Calculated properties

ferroelectric t-PbTiO3(001) (P4mm) between (001)-oriented silver plates with no voltage across them (16 cation planes thick, ending in TiO2 below and PbO above, fcc Ag strained to fit the film, abrupt single-domain model, polarized toward the top interface, reached by spontaneous reversal from the opposite polarity) was studied in r2SCAN+rVV10 (remark: not checked against measurements; the electrode is strained by up to 5.0%), where its out-of-plane lattice strain in the center of the film relative to bulk under the same in-plane strain equals -2.1 %.